First-principles data

BiAl2Se4 (space group No. 126) / r2SCAN+rVV10 / Al–Se nearest-neighbor distance 2.40 Å / Bi–Se nearest-neighbor distance 2.96 Å
defect chalcopyrite HgAl2S4 / DFT-r2SCAN / Al–S nearest-neighbor distance 2.26 Å / Hg–S nearest-neighbor distance 2.56 Å